First-principles data

crystal  space group  theory  remark  result
AuSnAs  C2  GW (G0W0@HSE06)  -  theoretical least direct gap 0.82 eV; quasiparticle weight at valence top 0.79; quasiparticle weight at conduction bottom 0.79
Zr3Mn2  C2/c  DFT-r2SCAN  -  density 6.41 g/cm³
FeNi3Al4  P4/mmm  DFT-r2SCAN  -  absorption of a small sphere in water (400 to 700 nm) 21 μm²/μm³; absorption of a small sphere in water (700 to 1350 nm) 6.8 μm²/μm³
La6Mg23Te  Fm-3m  DFT-r2SCAN  -  states at the Fermi level per eV per atom of its element (La 5d) 1.45; states at the Fermi level per eV per atom of its element (La 4f) 0.10; states at the Fermi level per eV per atom of its element (Te 5s) 0.008; states at the Fermi level per eV per atom of its element (Te 5p) 0.035
C26H20MnN10O4S2  P-1  r2SCAN+rVV10  -  electron density of states mass 4.2 m_e; effective density of conduction states at 300 K 2.2e+20 per cm³; distance to the next conduction band of its spin 0.33 eV; distance to the conduction bottom of the other spin 0.01 eV; hole density of states mass 11 m_e; effective density of valence states at 300 K 8.6e+20 per cm³
Sr2Cu2NpSe5  C2/m  r2SCAN+rVV10  -  volume 24.1 Å³/atom
LaNdAl2O6  Imm2  DFT-HSE06  4f levels left out  theoretical least direct gap 5.25 eV
(CO2)(Cl2)  C2/m  DFT-HSE06  -  theoretical least direct gap 4.76 eV; theoretical band gap with spin-orbit coupling 4.57 eV
YRhPt4  Cmmm  DFT-r2SCAN  -  plasma frequency 4.90 eV; rms Fermi velocity 5.45 ×10⁵ m/s; resistivity times mean free path 12.0 ×10⁻¹⁶ Ω m²; lowest plasma frequency 4.31 eV; highest plasma frequency 5.76 eV; resistivity times mean free path along best axis 8.45 ×10⁻¹⁶ Ω m²
antiperovskite Ca3TlN  -  DFT-r2SCAN  -  colour CIELAB (L*) 58; colour CIELAB (a*) -4; colour CIELAB (b*) 17; colour CIELAB (C*) 18
zirconium dialuminide (ZrAl2)  P63/mmc  DFT-r2SCAN  -  permittivity at 633 nm (ε1) 2.9; permittivity at 633 nm (ε2) 28
Ca2Pt4CuSb3  P-4m2  DFT-r2SCAN  -  permittivity at 633 nm (ε1) -3.3; permittivity at 633 nm (ε2) 13
NaSmP4O12  P21/c  DFT-r2SCAN  -  elastic constant (C46) -2.4 GPa
Ba2FeNi2N2  Cmce  DFT-r2SCAN  -  states at the Fermi level per eV per atom of its element (Ba 5d) 0.32; states at the Fermi level per eV per atom of its element (Fe 3d) 0.13; states at the Fermi level per eV per atom of its element (Ni 3d) 0.51; states at the Fermi level per eV per atom of its element (N 2p) 0.18
La3FeSi3  C2/m  DFT-r2SCAN  -  magnetic moment 0.00 μB/atom
Sc2Rh4InGa  P4/mmm  DFT-r2SCAN  -  interband ε2 (3 eV) 12; interband ε2 (5 eV) 13
GeP3  R-3m  DFT-r2SCAN  -  plasma frequency 4.32 eV; rms Fermi velocity 8.05 ×10⁵ m/s; resistivity times mean free path 22.2 ×10⁻¹⁶ Ω m²; lowest plasma frequency 3.84 eV; highest plasma frequency 5.16 eV; resistivity times mean free path along best axis 16.3 ×10⁻¹⁶ Ω m²
ordered Sr0.5Ca0.5Te  R-3m  r2SCAN+rVV10  -  elastic constant (C11) 70.2 GPa; elastic constant (C12) 19.9 GPa; elastic constant (C13) 26.9 GPa; elastic constant (C33) 63.9 GPa; elastic constant (C44) 32.7 GPa; elastic constant (C14) 10.0 GPa
K4U3MoO12  I4/mmm  r2SCAN+U  -  volume 15.2 Å³/atom
Sc5ZrZn6  Cmmm  DFT-r2SCAN  -  mean Bader charge (Sc) 1.44 e; mean Bader charge (Zr) 1.07 e; mean Bader charge (Zn) -1.38 e
Ti6MnGa3  P21/m  DFT-r2SCAN  -  largest spin moment within a sphere 0.95 μB
WRh6Sn  P4/mmm  DFT-r2SCAN  -  interband ε2 (3 eV) 22; interband ε2 (5 eV) 7.1
Hf2RhZn  P4/mmm  DFT-r2SCAN  -  reflectance (450 nm) 44 %; reflectance (550 nm) 53 %; reflectance (633 nm) 53 %; reflectance (650 nm) 53 %
Ni2CoPdTe6  R3  DFT-r2SCAN  -  states at the Fermi level 0.55 per eV per atom
KAcHfO4  I4mm  r2SCAN shifted to the HSE06 gap  -  onset of direct absorption at 1 per μm 5.55 eV; theoretical onset above band gap 0.26 eV; onset of direct absorption at 10 per μm 6.21 eV; direct absorption at 589 nm 0.00 per μm; efficiency of an ideal solar cell 0.5 μm thick by direct absorption 0.0 %
Ru2AlSn  Fm-3m  DFT-r2SCAN  -  states at the Fermi level per eV per atom of its element (Ru 4d) 0.48; states at the Fermi level per eV per atom of its element (Al 3p) 0.092; states at the Fermi level per eV per atom of its element (Sn 5s) 0.005; states at the Fermi level per eV per atom of its element (Sn 5p) 0.10
Na6PtF12  P-1  DFT-r2SCAN  -  electron mass (at 8° from [011]) 46 m_e
Sr2InF7  P21/c  DFT-HSE06  -  theoretical least direct gap 7.48 eV; theoretical band gap with spin-orbit coupling 7.48 eV
RbPuBrCl3  C2/m  r2SCAN+U  -  nearest neighbours (Pu–Cl) 2.69 Å; nearest neighbours (Pu–Br) 2.96 Å; nearest neighbours (Rb–Cl) 3.23 Å
Cu2Se3O6  P-1  r2SCAN+rVV10  -  hole density of states mass 3.9 m_e; effective density of valence states at 300 K 2e+20 per cm³; distance to the next valence band of its spin 0.00 eV
Ba2AlTe3O12  R-3m  DFT-r2SCAN  -  theoretical band gap with spin-orbit coupling 0.00 eV
TaCrIr2  P4/mmm  DFT-r2SCAN  -  permittivity at 633 nm (ε1) 19; permittivity at 633 nm (ε2) 29